Simulation summary

Within r²SCAN, the (201) surface of SrSn5As4 [P2/m] is found to have a surface energy per unit area of 0.3 J/m^2. SnSi<sub>9</sub> (tin silicide) [Cc] was studied in r²SCAN, where its magnetic moment equals 0.0 μB/atom. the Pd-Be-Zn compound PdBe<sub>4</sub>Zn [Pmma] was studied in r²SCAN, where its atomic volume equals 10 Å³ per atom. Zn<sub>3</sub>Sn<sub>5</sub>Ge<sub>2</sub>P<sub>6</sub> [I-43m] was studied in HSE, where its calculated E<sub>g</sub> equals 1.0 eV. Within HSE, CaLuYO<sub>4</sub> (calcium lutetium yttrium oxide) [Pnma] is found to have a calculated direct band gap of 5.07 eV and a calculated band gap including spin-orbit coupling of 5.04 eV. Li<sub>5</sub>AgMo<sub>2</sub>Te<sub>3</sub>Se<sub>4</sub> [P312] was studied in r2SCAN+rVV10, where its calculated E<sub>g</sub> equals 0.3 eV. Within r²SCAN, NaHf<sub>3</sub>N<sub>4</sub> (sodium hafnium nitride) [P6<sub>3</sub>/mmc] is found to have a largest site-resolved magnetic moment of 0.22 μ_B, a saturation magnetic polarisation J<sub>s</sub> of 0.00 T and a ferromagnetic stabilization energy relative to the lowest competing magnetic order of -41 meV per magnetic atom. Within G0W0 from r2SCAN, before the exciton, Ag<sub>2</sub>CdSiTeS<sub>3</sub> [Cm] is found to have a one-shot GW bandgap before subtracting the exciton binding energy of 1.67 eV.